Calculated properties

Cs2MoOF5 (space group I4mm), (100) surface, 6.4 Å film; DFT-r2SCAN; ionisation energy: 4.81 eV
Ge3Si (space group R3m), P substituting for Ge (site 1 of 6), 1 in 24; DFT-r2SCAN; calculated widest band gap in the vicinity of the Fermi level: 0.257 eV; calculated energy separation between the highest filled and lowest empty states: 0.000 eV
TaMo<sub>7</sub> (10-10) surface (space group R-3m), film thickness 6.4 Å; DFT-HSE06 (remark: doubtful: it includes the strain energy of another functional's geometry); surface formation energy: 3.52 J m⁻²
Y<sub>2</sub>PdGa (space group Fm-3m), La<sub>Y</sub> center, 1 in every 16 substituted; DFT-HSE06; substitutional energy: 0.38 eV
L12 Fe<sub>3</sub>Ge, Ir<sub>Ge</sub> center, 1 in every 8 substituted; DFT-PBEsol; electronic density of states near the Fermi level (within about 0.4 eV): 0.930 states/eV per atom; spin polarization P close to the Fermi level: -27.93 %; M<sub>tot</sub> per cell: 51.16 Bohr magnetons; largest local spin magnetic moment μ<sub>spin</sub>: 2.228 Bohr magnetons
cubic STO, Se<sub>O</sub> center, 1 in every 24 substituted; HISS (remark: doubtful: the cell's symmetry or starting geometry may have kept it from a lower structure); calculated widest band gap in the vicinity of the Fermi level: 3.014 eV; calculated energy separation between the highest filled and lowest empty states: 3.014 eV; vs lab value: undoped SrTiO3 (cubic perovskite, Pm-3m): band gap = 3.2 eV
Ti<sub>10</sub>PdPt (space group C2/m); DFT-PBEsol (remark: doubtful: the cell and its end members may not have kept one structure); ΔE<sub>mix</sub> vs. Cmmm Ti<sub>5</sub>Pd and Cmmm Ti<sub>5</sub>Pt: -2.105 meV per atom
Au<sub>4</sub>In<sub>2</sub>SnSb (space group Pmm2); DFT-r2SCAN (remark: doubtful: the k-mesh, or the interpolation on it, may be too coarse); a: 3.991 angstrom; lattice constant b: 4.084 angstrom; c-axis length: 10.71 angstrom
pyrite-type rhodium dioxide (110) surface, film thickness 3.4 Å; PBEsol+DMFT; largest local d moment surviving at long times in the paramagnet: 0.161 Bohr magnetons; largest instantaneous d-shell magnetic moment: 1.429 Bohr magnetons; quasiparticle mass renormalization: 1.177
AgSn<sub>2</sub>As<sub>3</sub> (space group Cc); DFT (LDA); cell volume per atom: 26.5 A^3/atom
Zr<sub>3</sub>Pd<sub>2</sub>In (space group P4/mmm), Pb<sub>In</sub> center, 1 in every 4 substituted; r2SCAN+SOC; electronic density of states near the Fermi level (within about 0.4 eV): 0.824 states/eV per atom
SrAgZnSi<sub>2</sub> (100) surface (space group I-4m2), film thickness 8.5 Å; DFT-PBEsol; surface formation energy: 1.08 J m⁻²
Ca<sub>2</sub>TiO<sub>4</sub> (space group Fddd), neutral Ca<sub>i</sub> center, 28 atoms per supercell, pure elements as reference; DFT-PBEsol; formation energy E<sub>f</sub>: 2.91 eV
CrAsTe (space group P2<sub>1</sub>3); DFT-PBEsol; largest local spin magnetic moment μ<sub>spin</sub>: 2.870 Bohr magnetons
InGaAl2P4 (space group P222_1), neutral phosphorus vacancy (V_P) (next to 2 Al, 1 Ga and 1 In), 32-atom supercell; DFT-r2SCAN; average outward breathing displacement of the defect's nearest neighbours: -0.102 angstrom; largest displacement of a host atom: 0.864 angstrom
Ca2La2Ru (space group P2/m), Ir substituting for Ru, 1 in 6; DFT-HSE06; electronic density of states near the Fermi level (within about 0.4 eV): 0.750 states/eV per atom